compound, symmetry, theory, remark, highest Γ-point phonon frequency [cm-1]
ordered TaW₄.₅Mo₀.₅, "P-3m1, trigonal", EAM (force field), without LO-TO splitting, 231
Cs₂SCl₄Br₂, "I4/mmm, tetragonal", PBEsol, without LO-TO splitting, 334
Co2AuCuSn4, P-3m1, SevenNet-0 (machine-learned potential), without LO-TO splitting, 208
Rb2HOCl, P21/m, PBEsol, without LO-TO splitting, 3745
CsAgBiCl₆, "C2, monoclinic", SevenNet-0 (machine-learned potential), without LO-TO splitting, 243
TiNbMo₄Ru₂, "R-3m, rhombohedral", PBEsol, without LO-TO splitting, 264
Ta₂W₅, "R-3m, rhombohedral", EAM (force field), without LO-TO splitting, 193
ordered Zr₀.₈Ti₀.₂Zn, "P4/mmm, tetragonal", PET-OMAD-S (machine-learned potential), without LO-TO splitting, 225
Rh2Co3, I4/mmm, PBEsol, without LO-TO splitting, 266
CoPt₂Pd, "R-3m, rhombohedral", PBEsol, without LO-TO splitting, 265
Pt₂Ni₅, "I4/mmm, tetragonal", SevenNet-l3i5 (machine-learned potential), without LO-TO splitting, 281
AcSbOSe₂, "P4/nmm, tetragonal", LDA, without LO-TO splitting, 457
Ir2CoZn, R3m, r²SCAN, without LO-TO splitting, 278
BaTlAs, "P3m1, trigonal", PET-OMat-S (machine-learned potential), without LO-TO splitting, 131
HBiSe₂O₆, "Cmc2₁, orthorhombic", SevenNet-l3i5+D3(BJ) (machine-learned potential), without LO-TO splitting, 3630
Au₄Cu, "I4/m, tetragonal", PBEsol, without LO-TO splitting, 154
MgCu₄P₂, "P4₂/mnm, tetragonal", MACE-MPA-0 (machine-learned potential), without LO-TO splitting, 340
LiCdPSe₄, "I-4, tetragonal", MACE-MPA-0 (machine-learned potential), without LO-TO splitting, 363
Be4CdTe5, I-4m2, PET-OMAD-S+D3(BJ) (machine-learned potential), without LO-TO splitting, 537
LaRhPdSi2, I-4m2, PBEsol, without LO-TO splitting, 344
HfRhCuZn, "F-43m, cubic", MACE-MPA-0 (machine-learned potential), without LO-TO splitting, 160
MnIr₂Al₃, "P4/mmm, tetragonal", PBEsol, without LO-TO splitting, 425
RbK₂Bi, "P-6m2, hexagonal", PET-MAD-S 1.6 (machine-learned potential), without LO-TO splitting, 119
PtPd₃Au₂, "P4/mmm, tetragonal", EAM (force field), without LO-TO splitting, 177
HfPt₄S₄Se₆, "Cm, monoclinic", MACE-MPA-0+D3(BJ) (machine-learned potential), without LO-TO splitting, 328
CaSb₂F₁₂, "P-1, triclinic", PET-MAD-S 1.6+D3(BJ) (machine-learned potential), without LO-TO splitting, 702
Cu₂ZrS₃, "C2/m, monoclinic", PBEsol, without LO-TO splitting, 357
AgCuHgSiS₄, "I-4, tetragonal", PBEsol, without LO-TO splitting, 490
Sc4RhNi2, R-3m, PBEsol, without LO-TO splitting, 265
ordered In₀.₂₅Ga₀.₇₅As₀.₂₅Sb₀.₇₅, "Cm, monoclinic", PBEsol, without LO-TO splitting, 171
Ta₈W, "I4/mmm, tetragonal", EAM (force field), without LO-TO splitting, 160
Hf₄AlC₂Se, "P-6m2, hexagonal", PBEsol, without LO-TO splitting, 603